First-principles data

- cubic Os₂TiAl (space group Fm3̄m): r2SCAN, fully quasi-harmonic mean linear thermal expansion coefficient at 300 K within the full quasi-harmonic approximation (r2SCAN) 6.2 ppm/K
- NdTbO3 (space group P3m1): DFT-r2SCAN mean linear thermal expansion coefficient at 300 K within the full quasi-harmonic approximation (r2SCAN) 11.6 ppm/K, absolute ratio of negative- to positive-Grüneisen mode contributions to thermal expansion at 300 K, calculated with r²SCAN 0.0 %
- hexagonal Ag₃Sn (space group P6₃/mmc): DFT-r2SCAN mean linear thermal expansion coefficient at 300 K within the full quasi-harmonic approximation (r2SCAN) 30.1 ppm/K, absolute ratio of negative- to positive-Grüneisen mode contributions to thermal expansion at 300 K, calculated with r²SCAN 0.0 %, Young's modulus × (r2SCAN average linear CTE at 300 K)² 37.6 J/(m³ K²); vs measured: Ag3Sn (Pmmn): linear thermal expansion coefficient = 22.2 10⁻⁶/K (289 to 509 K)